HSE06 predicts that the (01-11) surface of hexagonal Gd2O3 (P-3m1) (ending in O over Gd, from the bulk band edges) has an ionization energy of 6.24 eV. HSE06 predicts that the orthorhombic-I HfO2(010) surface (outermost layer O, subsurface Hf, O and O, from the bulk band edges) has an ionization energy of 8.66 eV.